Computed values

1. Hf2Ag (I4/mmm), at 1.5 GPa: PBEsol density of states within about 0.2 eV of the Fermi level 0.414 states/eV per atom, mean Fermi velocity 4.752 10⁵ m/s
2. Zn2AgMg (Fm-3m), pressurized to 8 GPa: PBE+D3(BJ) density of states within about 0.2 eV of the Fermi level 0.207 states/eV per atom, mean Fermi velocity 13.41 10⁵ m/s
3. beta-Sn-type InSb: PBEsol density of states within about 0.2 eV of the Fermi level 0.406 states/eV per atom, mean Fermi velocity 11.99 10⁵ m/s
4. Ni3IrSi2 (P-3m1): WC density of states within about 0.2 eV of the Fermi level 0.405 states/eV per atom